Simulation summary

| formula | space group | case | functional | remark | result |
|---|---|---|---|---|---|
| the gas-phase reaction Hf(OtBu)4 + HF → HfF(OtBu)3 + tBuOH | - | - | ωB97M(2)//PBE0-D3(BJ) | not checked against measurements; the saddle lies below the separated products; the reactants first form a complex; the barrier from the reactants' complex may be much higher | enthalpy of activation, ΔH‡, at T = 298 K for a single step, with separated reactants as the zero of enthalpy -45.0 kJ/mol |
| tetragonal SrIn₄ | I4/mmm | after r2SCAN structural relaxation | r2SCAN + Boltzmann transport with a constant mean free path | this method missed its lab check; the bands' parts of the mean Hall coefficient nearly cancel, so unequal scattering could change even its sign; so anisotropic that a polycrystal's value can lie far from the mean | nH(295 K) from the magnitude of the mean Hall coefficient 0.710 ×10²² cm⁻³; μH/λ at 295 K (mean free path λ in nm) 3.04 cm² V⁻¹ s⁻¹ |